DFT results

According to r²SCAN+rVV10, a free-standing (101) film of 12 cation layers cut from polar orthorhombic (Pca21) HfO2 (polar axis c, bare) (remark: not checked against measurements; includes the effect of the field from its faces' net charge; it may have no barrier to the lower form; only metastable) has a surface excess stress per side of the slab, parallel to the 5.01 Å cell axis (negative if compressive) of -3.58 N/m, a half the slab's total excess 2D stress perpendicular to the 5.01 Å lattice vector (tensile positive) of 2.48 N/m and a magnitude of the shear component of the excess stress per face along the 5.01 Å axis of 0.12 N/m.